Al2Cu2Sr (1 0 5) surface in No. 139 by DFT-r2SCAN → work function 3.26 eV
MoW2Ta (1 1 4) surface in No. 71 by DFT-r2SCAN → work function 4.32 eV
Pt2Ti5N4 in P-3m1, (01-13) surface by DFT (LDA) → work function 3.82 eV
CuAl2-type Mo2B (0 0 1) surface by DFT-r2SCAN → work function 4.97 eV
NiTb4Li (1 1 0) surface in No. 216, NSP calculation by DFT-r2SCAN → work function 2.96 eV
Al3BeZr2 (02-21) surface in No. 166 by DFT-r2SCAN → work function 4.03 eV
ZrS in P4/nmm, (001) surface by r2SCAN+rVV10 → work function 3.39 eV
TaCaO3 (0 0 1) surface in No. 62 by DFT-r2SCAN → work function 3.39 eV